Crystal; Symmetry; Method; D(EF) [per eV per atom]
Rh₂InGa₂; P4/mbm; r2SCAN meta-GGA; 0.26